HSE06 (partly with r²SCAN force constants) + T-matrix predicts that La at the Si position (La$_\text{Si}$) in beta-SiC (neutral charge state with 1 unpaired electron) (remark: not checked against measurements; leaves out scattering by the defect's spin or reorientation; from a small supercell, whose images affect the defect strongly) has a resonant phonon-scattering frequency of 2.4 THz.